Within GGA-PBEsol, Na2PtS2 (space group Immm, orthorhombic) is found to have a lowest zone-center optical phonon frequency (negative if imaginary) of 85.52 cm-1, a relative permittivity εr (electronic contribution, averaged over directions) of 6.637 and a polarization-averaged long-wavelength refractive index of 2.576.

Within MACE-MPA-0 (machine-learned potential), ScAuTe2 (space group R-3m) is found to have a lowest zone-center optical phonon frequency (negative if imaginary) of -28.74 cm-1.

Within rVV10, Y2Sb2Te3 (space group R-3m, rhombohedral) is found to have a lowest zone-center optical phonon frequency (negative if imaginary) of 17.46 cm-1.

HfMnC (space group P-62m) was studied in PET-OMat-S (machine-learned potential), where its lowest zone-center optical phonon frequency (negative if imaginary) equals 135.1 cm-1.